According to ωB97M(2)//PBE0-D3(BJ), the gas-phase reaction IrF6 → IrF5 + F (remark: not checked against measurements) has a bond strength as the dissociation enthalpy at T = 298 K of 296.6 kJ/mol.

According to r2SCAN-D4//PBE0-D3(BJ), the gas-phase reaction GeCl3(hfac) → GeCl3 + hfac (hfac: hexafluoroacetylacetonato) (remark: not checked against measurements) has a bond strength as the dissociation enthalpy at T = 298 K of 265.5 kJ/mol.

At the CCSD(T)//PBE0-D3(BJ) level, the gas-phase reaction Hf(OMe)4(OH2) → Hf(OMe)4 + H2O (remark: not checked against measurements) shows a bond strength as the dissociation enthalpy at T = 298 K of 42.5 kJ/mol.

According to PBE0-D3(BJ), the gas-phase reaction YF2 → YF + F (remark: not checked against measurements) has a bond strength as the dissociation enthalpy at T = 298 K of 619.1 kJ/mol and a ΔS_rxn at 298 K and 1 bar of 103 J/(mol K).

According to CCSD(T)//PBE0-D3(BJ), the gas-phase reaction AlMe2(NEtMe) → AlMe(NEtMe) + Me (remark: not checked against measurements) has a bond strength as the dissociation enthalpy at T = 298 K of 347.2 kJ/mol.

At the CCSD(T)//PBE0-D3(BJ) level, the gas-phase reaction BCl2(NHiPr) → BCl2 + NHiPr (remark: not checked against measurements) shows a bond strength as the dissociation enthalpy at T = 298 K of 549.0 kJ/mol.

At the ωB97M(2)//PBE0-D3(BJ) level, the gas-phase reaction Si(OMe)3(dmae) → Si(OMe)3 + dmae (dmae: 2-dimethylaminoethoxo) (remark: not checked against measurements) shows a bond strength as the dissociation enthalpy at T = 298 K of 520.8 kJ/mol.

According to ωB97M(2)//PBE0-D3(BJ), the gas-phase reaction W(SiMe3)Cl5 → WCl5 + SiMe3 (remark: not checked against measurements; spin-orbit coupling is treated only roughly) has a bond strength as the dissociation enthalpy at T = 298 K of 152.3 kJ/mol.

At the CCSD(T)//PBE0-D3(BJ) level, the gas-phase reaction ReCp(CO)2(NCMe) → ReCp(CO)(NCMe) + CO (NCMe: acetonitrile) (remark: not checked against measurements; a ground state's spin is unsure) shows a bond strength as the dissociation enthalpy at T = 298 K of 267.4 kJ/mol.

At the r2SCAN-D4//PBE0-D3(BJ) level, the gas-phase reaction InF2(OH) → InF2 + OH (remark: not checked against measurements) shows a bond strength as the dissociation enthalpy at T = 298 K of 319.2 kJ/mol.

At the ωB97M(2)//PBE0-D3(BJ) level, the gas-phase reaction PCl2 → PCl + Cl shows a bond strength as the dissociation enthalpy at T = 298 K of 320.3 kJ/mol.

According to CCSD(T)//PBE0-D3(BJ), the gas-phase reaction P(SH)3 → P(SH)2 + SH (remark: not checked against measurements) has a bond strength as the dissociation enthalpy at T = 298 K of 249.3 kJ/mol.

At the ωB97M(2)//PBE0-D3(BJ) level, the gas-phase reaction PEt2 → PEt + Et shows a bond strength as the dissociation enthalpy at T = 298 K of 278.3 kJ/mol.

According to ωB97M-V//PBE0-D3(BJ), the gas-phase reaction Sb(SiMe3)3 → Sb(SiMe3)2 + SiMe3 has a bond strength as the dissociation enthalpy at T = 298 K of 272.9 kJ/mol, a Gibbs free energy of reaction at 298 K and 1 bar of 212 kJ/mol, a Gibbs free energy of reaction at 500 K and 1 bar of 169 kJ/mol and a Gibbs free energy of reaction at 700 K and 1 bar of 127 kJ/mol.

At the ωB97M-V//PBE0-D3(BJ) level, the gas-phase reaction SiCl4(PMe3) → SiCl4 + PMe3 (remark: not checked against measurements) shows a bond strength as the dissociation enthalpy at T = 298 K of 13.6 kJ/mol, a Gibbs free energy of reaction at 298 K and 1 bar of -34 kJ/mol, a Gibbs free energy of reaction at 500 K and 1 bar of -69 kJ/mol and a Gibbs free energy of reaction at 700 K and 1 bar of -102 kJ/mol.

According to ωB97M(2)//PBE0-D3(BJ), the gas-phase reaction PH2(iPr) → PH2 + iPr has a bond strength as the dissociation enthalpy at T = 298 K of 289.3 kJ/mol.

At the ωB97M-V//PBE0-D3(BJ) level, the gas-phase reaction TaMe → Ta + Me (remark: spin-orbit coupling is treated only roughly) shows a bond strength as the dissociation enthalpy at T = 298 K of 208.4 kJ/mol, a Gibbs free energy of reaction at 298 K and 1 bar of 178 kJ/mol, a Gibbs free energy of reaction at 500 K and 1 bar of 156 kJ/mol and a Gibbs free energy of reaction at 700 K and 1 bar of 135 kJ/mol.

According to ωB97M-V//PBE0-D3(BJ), the gas-phase reaction MoCl4(NH2) → MoCl3(NH2) + Cl has a bond strength as the dissociation enthalpy at T = 298 K of 229.4 kJ/mol, a Gibbs free energy of reaction at 298 K and 1 bar of 183 kJ/mol, a Gibbs free energy of reaction at 500 K and 1 bar of 152 kJ/mol and a Gibbs free energy of reaction at 700 K and 1 bar of 121 kJ/mol.

At the ωB97M-V//PBE0-D3(BJ) level, the gas-phase reaction SnH2Cl2 → SnHCl2 + H shows a bond strength as the dissociation enthalpy at T = 298 K of 300.6 kJ/mol, a Gibbs free energy of reaction at 298 K and 1 bar of 264 kJ/mol, a Gibbs free energy of reaction at 500 K and 1 bar of 238 kJ/mol and a Gibbs free energy of reaction at 700 K and 1 bar of 213 kJ/mol.

At the r2SCAN-D4//PBE0-D3(BJ) level, the gas-phase reaction Ta(nBu)Cl4 → TaCl4 + nBu shows a bond strength as the dissociation enthalpy at T = 298 K of 204.8 kJ/mol.

According to PBE0-D3(BJ), the gas-phase reaction MoO(OMe)4 → MoO(OMe)3 + OMe (remark: not checked against measurements) has a bond strength as the dissociation enthalpy at T = 298 K of 258.8 kJ/mol and a ΔS_rxn at 298 K and 1 bar of 207 J/(mol K).

At the ωB97M(2)//PBE0-D3(BJ) level, the gas-phase reaction WCl(NH2)5 → W(NH2)5 + Cl shows a bond strength as the dissociation enthalpy at T = 298 K of 274.9 kJ/mol.

According to r2SCAN-D4//PBE0-D3(BJ), the gas-phase reaction MgCpBr → MgCp + Br (remark: not checked against measurements) has a bond strength as the dissociation enthalpy at T = 298 K of 412.0 kJ/mol.

According to r2SCAN-D4//PBE0-D3(BJ), the gas-phase reaction TiF2(OH)2 → TiF2(OH) + OH (remark: not checked against measurements) has a bond strength as the dissociation enthalpy at T = 298 K of 460.4 kJ/mol.